r2SCAN+rVV10 run on GaSb(110) covered by cubic C(110) finished: shortest interfacial contact distance = 1.98 angstrom